DFT results

RPBE run on Fe2PrSi2(001) slab (#139) finished: adsorption energy of whole NH3 in RPBE = -0.47 eV
RPBE run on TiCuGe2 (P4/nmm), (112) surface finished: adsorption energy of whole NH3 in RPBE = -0.79 eV